DFT results

PBE0-D3(BJ)//ωB97X-D3(BJ) predicts that electron-impact ion-pair formation from gas-phase Co(CO)₄ producing Co(CO)₃⁻ and CO⁺ (remark: not checked against measurements; the double hybrid and the other functionals disagree) has a thermochemical threshold energy at 0 K of 13.71 eV.

r2SCAN-D4//ωB97X-D3(BJ) predicts that the gas-phase dissociative electron attachment e⁻ + Pt(CO)2(CNMe) → Pt(CO)2 + CNMe⁻ (as loosely held pieces) (CNMe: methyl isocyanide) (remark: not checked against measurements) has a thermochemical threshold energy at 0 K of 1.51 eV.

PBE0-D3(BJ)//ωB97X-D3(BJ) predicts that the gas-phase ion-pair formation e⁻ + InMe3(C2H4) → InMe2(C2H4)⁺ + CH3⁻ + e⁻ (remark: not checked against measurements) has a thermochemical threshold energy at 0 K of 8.09 eV.

CCSD(T)//ωB97X-D3(BJ) predicts that the gas-phase electron-impact dissociative ionization e + C₂H₃Cl → C₂H₃⁺ + Cl + 2e (parent molecule: chloroethylene) has a thermochemical threshold energy at 0 K of 12.61 eV.

PBE0-D3(BJ)//ωB97X-D3(BJ) gives the gas-phase electron-impact dissociative ionization e + LaOCl → LaCl⁺ + O + 2e (remark: not checked against measurements) a thermochemical threshold energy at 0 K of 13.13 eV.

PBE0-D3(BJ)//ωB97X-D3(BJ) predicts that the gas-phase dissociative electron attachment e⁻ + n-Si4H10 → SiH3SiH2SiH2⁻ + SiH3 (parent molecule: tetrasilane) (remark: not checked against measurements) has a thermochemical threshold energy at 0 K of 1.17 eV.

r2SCAN-D4//ωB97X-D3(BJ) gives the gas-phase ion-pair formation e⁻ + BCl2(OiPr) → BCl2⁻ + OiPr⁺ (rearranged) + e⁻ (remark: not checked against measurements) a thermochemical threshold energy at 0 K of 10.14 eV.

ωB97M-V//ωB97X-D3(BJ) predicts that the gas-phase dissociative electron attachment e⁻ + Cu(NH2)(acac) → Cu(acac) + NH2⁻ (acac: acetylacetonato) (remark: not checked against measurements; the double hybrid and the other functionals disagree) has a thermochemical threshold energy at 0 K of 1.68 eV.

CCSD(T)//ωB97X-D3(BJ) predicts that the gas-phase electron-impact dissociative ionization e + GeHFCl → GeFCl⁺ + H + 2e (remark: not checked against measurements) has a thermochemical threshold energy at 0 K of 11.92 eV.

PBE0-D3(BJ)//ωB97X-D3(BJ) predicts that the gas-phase dissociative ionization e⁻ + Sn(OH)(acac) → Sn(OH) + acac⁺ (rearranged) + 2 e⁻ (acac: acetylacetonato) (remark: not checked against measurements) has a thermochemical threshold energy at 0 K of 12.21 eV.

r2SCAN-D4//ωB97X-D3(BJ) gives the gas-phase dissociative ionization e⁻ + Mg(iPr)Cl → Mg(iPr) + Cl⁺ + 2 e⁻ (remark: not checked against measurements) a thermochemical threshold energy at 0 K of 17.79 eV.

r2SCAN-D4//ωB97X-D3(BJ) gives the gas-phase ion-pair formation e⁻ + IrMeF → IrF⁻ + CH3⁺ + e⁻ (remark: not checked against measurements; a ground state's spin is unsure) a thermochemical threshold energy at 0 K of 11.15 eV.

PBE0-D3(BJ)//ωB97X-D3(BJ) predicts that the gas-phase dissociative ionization e⁻ + Ga(tBu) → Ga⁺ + tBu + 2 e⁻ (remark: not checked against measurements) has a thermochemical threshold energy at 0 K of 8.07 eV.

PBE0-D3(BJ)//ωB97X-D3(BJ) gives the gas-phase dissociative ionization e⁻ + MoO2S → MoO2⁺ + S + 2 e⁻ (remark: not checked against measurements) a thermochemical threshold energy at 0 K of 12.83 eV.

r2SCAN-D4//ωB97X-D3(BJ) gives dissociative electron attachment to gas-phase POI₂ yielding O⁻ and PI₂ (remark: not checked against measurements) a thermochemical threshold energy at 0 K of 3.55 eV.

r2SCAN-D4//ωB97X-D3(BJ) gives e + GeF₃(OH) → OH + GeF₃+ + 2e (dissociative ionization, gas phase) (remark: not checked against measurements) a thermochemical threshold energy at 0 K of 14.42 eV.

PBE0-D3(BJ)//ωB97X-D3(BJ) predicts that the gas-phase dissociative ionization e⁻ + In(dmae) → In⁺ + dmae + 2 e⁻ (dmae: 2-dimethylaminoethoxo) (remark: not checked against measurements) has a thermochemical threshold energy at 0 K of 9.41 eV.

PBE0-D3(BJ)//ωB97X-D3(BJ) gives the gas-phase dissociative electron attachment e⁻ + nPrNH2 → nPr + NH2⁻ (parent molecule: propylamine) (remark: not checked against measurements) a thermochemical threshold energy at 0 K of 2.96 eV.

B2GP-PLYP-D3(BJ)//ωB97X-D3(BJ) predicts that the CF₂⁻ + CF channel of dissociative attachment to C₂F₃ in the gas phase (parent molecule: trifluorovinyl radical) (remark: not checked against measurements) has a thermochemical threshold energy at 0 K of 2.56 eV.

CCSD(T)//ωB97X-D3(BJ) gives the gas-phase ion-pair formation e⁻ + SeO2Br → SeOBr⁺ + O⁻ + e⁻ (remark: not checked against measurements) a thermochemical threshold energy at 0 K of 10.35 eV.

PBE0-D3(BJ)//ωB97X-D3(BJ) gives the gas-phase ion-pair formation e⁻ + Hf(MeCp)(NMe2)3 → Hf(NMe2)3⁺ + MeCp⁻ + e⁻ (remark: not checked against measurements) a thermochemical threshold energy at 0 K of 7.85 eV.

ωB97M-V//ωB97X-D3(BJ) gives the gas-phase ion-pair formation e⁻ + MoCp(OH)2 → MoCp(OH)⁺ + OH⁻ + e⁻ (remark: not checked against measurements; a ground state's spin is unsure) a thermochemical threshold energy at 0 K of 8.25 eV.

PBE0-D3(BJ)//ωB97X-D3(BJ) predicts that the gas-phase dissociative ionization e⁻ + In(dmp) → In⁺ + dmp + 2 e⁻ (dmp: 3-dimethylaminopropyl) (remark: not checked against measurements) has a thermochemical threshold energy at 0 K of 8.20 eV.

r2SCAN-D4//ωB97X-D3(BJ) gives the gas-phase dissociative electron attachment e⁻ + SiF(OMe) → SiF + OCH3⁻ (remark: not checked against measurements) a thermochemical threshold energy at 0 K of 3.35 eV.